Computed values

## (001) B20 CoSi surface, 6.6 Å slab
LDA results
remark: doubtful: it includes the strain energy of another functional's geometry
γ_surf: 2.36 J/m²

## GaAl4P5 [R3m], (11-20) surface, 3.9 Å film
r²SCAN results
remark: doubtful: it includes the strain energy of another functional's geometry
γ_surf: 0.81 J/m²